Calculated properties

gaseous SiF2Cl2, name: dichlorodifluorosilane by CCSD(T)//ωB97X-D3(BJ) (remark: not checked against measurements) -> anion vertical detachment energy 2.73 eV
gaseous GeMe3Br, name: bromotrimethylgermane by CCSD(T)//ωB97X-D3(BJ) (remark: not checked against measurements; the ion is at best metastable) -> anion vertical detachment energy (the anion is in loosely held pieces) 3.52 eV
gaseous MnOBr2, name: dibromooxomanganese by CCSD(T)//ωB97X-D3(BJ) (remark: not checked against measurements) -> anion vertical detachment energy 4.45 eV
gaseous FeH(CO)3, name: tricarbonylhydridoiron by B2GP-PLYP-D3(BJ)//ωB97X-D3(BJ) (remark: not checked against measurements; a ground state's spin is unsure; spin-contaminated) -> anion vertical detachment energy 2.48 eV
gaseous OsO, name: osmium monoxide by CCSD(T)//ωB97X-D3(BJ) (remark: not checked against measurements) -> anion vertical detachment energy 2.18 eV
gaseous CFCl2Br, name: bromodichlorofluoromethane by B2GP-PLYP-D3(BJ)//ωB97X-D3(BJ) (remark: not checked against measurements; spin-contaminated) -> anion vertical detachment energy 3.10 eV
gaseous WOBr2, name: dibromooxotungsten by CCSD(T)//ωB97X-D3(BJ) (remark: not checked against measurements) -> anion vertical detachment energy 2.12 eV
gaseous MnMe(CO)3, name: tricarbonyl(methyl)manganese by ωB97M-V//ωB97X-D3(BJ) (remark: not checked against measurements; the double hybrid and the other functionals disagree) -> anion vertical detachment energy 1.84 eV
gaseous IrO2Br2, name: dibromodioxoiridium by CCSD(T)//ωB97X-D3(BJ) (remark: not checked against measurements; spin-contaminated) -> anion vertical detachment energy 5.35 eV
gaseous InMe3(NHMe2), name: (dimethylamine)trimethylindium by ωB97M-V//ωB97X-D3(BJ) (remark: not checked against measurements; the ion is at best metastable) -> anion vertical detachment energy (the anion is in loosely held pieces) 1.11 eV
gaseous NiH2, name: nickel dihydride by CCSD(T)//ωB97X-D3(BJ) (remark: not checked against measurements) -> anion vertical detachment energy 1.87 eV
gaseous Sb2, name: diantimony by ωB97M-V//ωB97X-D3(BJ) (remark: not checked against measurements; spin-contaminated) -> anion vertical detachment energy 1.42 eV
gaseous FeI, name: iron monoiodide by B2GP-PLYP-D3(BJ)//ωB97X-D3(BJ) (remark: not checked against measurements; probably a little low, as the bonds to iodine come out too short) -> anion vertical detachment energy 1.61 eV
gaseous Ni(CO)3(PMe3), name: tricarbonyl(trimethylphosphine)nickel by B2GP-PLYP-D3(BJ)//ωB97X-D3(BJ) (remark: not checked against measurements; the double hybrid and the other functionals disagree; spin-contaminated; the ion is at best metastable) -> anion vertical detachment energy -0.26 eV
gaseous SiF4(PMe3), name: tetrafluoro(trimethylphosphine)silicon by r²SCAN-D4//ωB97X-D3(BJ) (remark: not checked against measurements; the ion is at best metastable) -> anion vertical detachment energy (the anion is in loosely held pieces) 2.62 eV
gaseous Mo(EtCp)(NO), name: (ethylcyclopentadienyl)(nitrosyl)molybdenum by r²SCAN-D4//ωB97X-D3(BJ) (remark: not checked against measurements) -> anion vertical detachment energy 1.57 eV